Computed values

r²SCAN+rVV10 predicts that a single B atom on free-standing monolayer 1H-MoS₂ with two S vacancies, one per face, as close together as possible (at the transition state for passing through) (remark: bonds of the sheet break open) has a distance from the sheet's mid-plane of 0.00 Å, a Bader charge of B of -0.57 e, a magnetic moment in the PAW sphere of B of 0.03 μB, a shortest distance from the guest B to the sheet's Mo of 1.97 Å, a largest displacement of an atom of the sheet of 0.38 Å and a deformation energy of the sheet of 1.64 eV.
r²SCAN+rVV10 gives single Sc atom on freestanding 1H-phase WSe₂ monolayer with both Se atoms removed from each of two neighbouring columns (where it lands) (remark: this method missed its lab check) a distance from the sheet's mid-plane of 2.09 Å.
r²SCAN+rVV10 predicts that one Mn atom on free-standing monolayer h-BN with a single B vacancy, at 4% biaxial tension (where it lands) (remark: this method missed its lab check) has a distance from the sheet's mid-plane of 0.66 Å.
r²SCAN+rVV10 predicts that Zr single atom on free-standing 1L h-BN with a four-atom vacancy cluster (one N plus three neighbours) terminated by 6 H, one per rim atom (at the transition state for passing through) has a distance from the sheet's mid-plane of 0.11 Å, a Bader charge of Zr of 0.61 e, a Hirshfeld moment of Zr of 1.51 μB, a net spin moment of 2 μB, a shortest Zr-H distance of 2.22 Å and a shortest Zr-N distance of 2.33 Å.